Calculated properties

compound & case & theory & remark & shortest bond length Al-C [Å] & longest bond length Al-C [Å] & shortest bond length Al-Cl (to the surface) [Å] & longest bond length Al-Cl (to the surface) [Å] & height above the adsorbate-free surface's top heavy atom [Å] \\
\hline
(100)-oriented Si$_{0.5}$Ge$_{0.5}$ in the 2×1 dimer reconstruction with one chemisorbed Cl at every dimer atom & Al atom (in C2H6Al; bonded to 2 C, and to 2 Cl of the surface) of reacted AlMe3 (split into C2H6AlCl (with Cl from the slab, on Cl) and CH3 (on Si)), coverage 0.82 per nm² & r2SCAN+rVV10 & one random arrangement of the alloy; other products may be lower & 1.94 & 1.95 & 2.20 & 2.41 & 1.3 \\